DFT results

Q: What does ωB97M-V/SMD//B3LYP-D4 give for the aqueous reaction HF + SnH3(GeH3) → GeH3F + SnH4 (undissociated molecules at 1 mol/L in pure water, no explicit solvent) (remark: checked against only a few measurements; the continuum hydrates HF too weakly)?
A: The ΔG at 25 °C is -15.0 kJ mol⁻¹ and the reaction energy (electronic, no ZPE or thermal corrections) is -6.0 kJ mol⁻¹.

Task: estimate the LC-ωPBE-D3(BJ)/SMD//B3LYP-D4 result for the reaction Br2 + In(OH)2(SbH2)(H2O) → SbH2Br + InBr(OH)2(H2O) in aqueous solution (1 mol dm⁻³ in pure water, undissociated forms, no explicit solvent) (remark: checked against only a few measurements).
Answer: ΔG at 25 °C -242.6 kJ mol⁻¹